formula	space group	case	method	remark	substitutional energy [eV]
Bi2SbSe3	P-3m1, No. 164	Bi-site Sn (Sn_Bi) (site 2 of 2), site fraction 1/12	r2SCAN+D3(BJ)	-	0.1
Ti2ScSr3O9	P-3m1, No. 164	Sr-site Zr (Zr_Sr) (site 2 of 2), site fraction 1/6	PET-OMat-S (machine-learned potential)	-	-2.1
ZnB4O7	Cmcm	Ge substituting for B (site 1 of 2), 1 in 16	DFT (r2SCAN)	-	5.6
HfBaP2O8	C2/m, No. 12	P-site As (As_P), site fraction 1/6	rVV10	doubtful: it includes the strain energy of another functional's geometry	4.2
HfNiGa	P-62m	Zn substituting for Ga, 1 in 9	r2SCAN-L	doubtful: it includes the strain energy of another functional's geometry	0.5
Na2In2SiS6	Cc	I substituting for S (site 1 of 6), 1 in 24	PET-OMat-S+D3(BJ) (machine-learned potential)	-	0.6
zinc-blende BeSe	-	Ag substituting for Be, 1 in 27	DFT (r2SCAN)	-	3.0
D019 Co3Mo	-	Co-site Zn (Zn_Co), site fraction 1/18	DFT-PBEsol	-	0.6
CuKS	Pnma, No. 62	Cu-site Ni (Ni_Cu), site fraction 1/8	DFT (r2SCAN)	-	0.6
Ta2Zr3C5	C2/m, No. 12	Ta-site Hf (Hf_Ta), site fraction 1/6	hybrid DFT (HSE06)	-	-0.6
Fe2Cu2Ba3O5Se2	Fmmm, No. 69	Cu-site Pb (Pb_Cu), site fraction 1/4	DFT-PBEsol	not the ground state; doubtful: it relaxed to a cell whose proportions differ from the given one's by over 8%	1.7
InRh7	Fm-3m, No. 225	In-site Ag (Ag_In), site fraction 1/4	r2SCAN+SOC	doubtful: it includes the strain energy of another functional's geometry	1.9
Co3PtAl4	P4/mmm	Si substituting for Al, 1 in 16	SevenNet-0 (machine-learned potential)	doubtful: it relaxed to a cell whose proportions differ from the given one's by over 8%	0.3
Cs2GeSe4	C2/m	Rb substituting for Cs (site 2 of 2), 1 in 12	GAM	doubtful: it includes the strain energy of another functional's geometry	0.2
Ca2Sb2O7	Fd-3m	P substituting for Sb, 1 in 8	DFT-PBEsol	-	-0.7
PbSe2 (lead diselenide)	I4/mcm, No. 140	Pb-site Mg (Mg_Pb), site fraction 1/8	DFT (r2SCAN)	doubtful: it includes the strain energy of another functional's geometry	-0.8